| Compound | System | Theory | Remark | ¹⁷O quadrupole coupling constant (C_Q) [MHz] |
|---|---|---|---|---|
| a-InGaZnO4 at a low density of 4.75 g/cm³ | O atom (bonded to 2 In and 1 Zn; to 2 In and 2 Zn without the defect; 2.31 Å from the defect) at an O vacancy (charge +2; the missing O was bonded to 2 In and 1 Ga; nearest metals In at 2.1 Å, In at 2.3 Å, Ga at 2.7 Å, Ga at 3.3 Å and Ga at 3.9 Å) | HSE06 on r2SCAN geometries | such values missed their lab check; a learned potential made the glass | 4.11 |